With r2SCAN+rVV10 with HSE06 band edges, we obtain for a V_{P} center in P6S18Zn4 (space group #12) (Wyckoff position 4i (0.02, 0, 0.85)) a charge-state transition level (0/+) referenced to the VBM of 1.40 eV, a charge-state transition level (0/+) under the CBM of 1.36 eV, a charge-state transition level (−/0) referenced to the VBM of 1.69 eV and a charge-state transition level (−/0) under the CBM of 1.08 eV.
With r2SCAN with HSE06 band edges, we obtain for an O_{F} center in F5RhZn (space group #15) (4e position (0, 0.12, 0.25), grown under conditions most conducive to this defect) (remark: further charges may be stable) a defect formation energy E^f for a mid-gap Fermi level of -0.08 eV.
Calculations on the (010) surface of BaCuSi2P3 (space group P21/m) (ending in SiP over SiP, from the bulk band edges) with DFT (r2SCAN) yield a conduction band minimum below the vacuum level of 4.5 eV.
Calculations on F9PdPt2(11-2) surface (space group #5) (terminated by PtF over F and, on the other side, terminated by PtF2 over F) with DFT (r2SCAN) yield an averaged surface energy E_surf of 0.24 J/m², an occupied surface-state level above the bulk VBM of 0.18 eV and a mean direction-averaged surface stress (tensile positive) of -0.5 N/m.
With DFT (r2SCAN), we obtain for Ga migration by the interstitial mechanism in LaAlO3 (space group R-3c) (rhombohedral, charge +1) a 3D migration energy barrier E_m of 0.85 eV.
With r2SCAN+rVV10 with HSE06 band edges, we obtain for a V_{Ge} center in Ba2GeSe2Te2 (space group #11) (at the defect's most favorable μ limit) a defect formation energy at the valence band maximum (q = +2) of 0.89 eV, a defect formation energy at the valence band maximum (q = +1) of 1.29 eV, a defect formation energy at the valence band maximum (q = 0) of 1.85 eV, a defect formation energy at the valence band maximum (q = -2) of 3.89 eV, a defect formation energy at the valence band maximum (q = -3) of 5.72 eV and a defect formation energy at the valence band maximum (q = -4) of 7.59 eV.
Calculations on a Zn_{i} center in CdS3Zn2 (space group #9) with r2SCAN with HSE06 band edges yield a number of unpaired electrons in the +2 charge state of 0.00, a number of unpaired electrons in the +1 charge state of 1 and a number of unpaired electrons in the 0 charge state of 0.00.
With DFT (r2SCAN), we obtain for P4Rh6Sc(0001) surface (space group #174) (terminated by ScRh3P over Rh3P3 and, on the other side, terminated by Rh3P3 over ScRh3P) an averaged surface energy E_surf of 1.86 J/m² and a mean direction-averaged surface stress (tensile positive) of 1.3 N/m.
Calculations on a random alloy of AgIn0.5As0.5Se2 (space group R-3m) with DFT (r2SCAN) yield an alloy formation energy relative to the end members of -16.9 meV per atom, a regular solution parameter Ω of -0.270 eV per shared site, a density of 6.61 g/cm3 and a volume in excess of the Vegard's law prediction of 3.1 %.
Calculations on As on Ga's site next to Te on As's site in zinc-blende GaAs (space group F-43m) with hybrid DFT (HSE06) (remark: at or just beyond a band edge in HSE06) yield a charge-state transition level (+/2+) referenced to the VBM of 0.01 eV and a charge-state transition level (+/2+) under the CBM of 1.34 eV.
With DFT (r2SCAN), we obtain for a random substitutional alloy of Sc2S1.5Se1.5 (space group #70) an alloy formation energy relative to the end members of 7.2 meV per atom, a regular solution parameter Ω of 0.048 eV per shared site, a density of 3.74 g/cm3 and a volume in excess of the Vegard's law prediction of 0.0 %.
Calculations on the As_Cu–Cu_As double antisite in lammerite (As2Cu3O8) (charge: 0) with DFT (r2SCAN) (remark: ends as another defect, in which an exchanged atom lies far from the site that it was given) yield a defect formation energy E_form of a closely spaced antisite pair of 4.06 eV.